DFT results

1. KAg₂VO₄ in I4̄2m, No. 121: LDA theoretical minimum direct band gap 1.494 eV
2. MgCrO₄ (magnesium chromate) in C2/m, No. 12, neutral vacant O site (Va_{O}) (site 2 of 5), periodic cell with 24 atoms: LDA+U net spin magnetic moment per cell 1.998 μ_B, largest atomic spin magnetic moment 2.046 μ_B
3. Sr₂Ag₂In in C2/c, No. 15: MS-B86bl N(E) within ~0.2 eV of E_F 0.612 states/eV per atom
4. ZnSb₂(100) surface in P4₃2₁2, No. 96, 8.9-Å-thick slab: r2SCAN+D3(BJ) (remark: doubtful: it includes the strain energy of another functional's geometry) E_surf 0.6 J/m^2